{"formula": "SrPd2In2", "sg": "Pnma", "xc": "r2SCAN", "volume [Å³ per atom]": 23.3}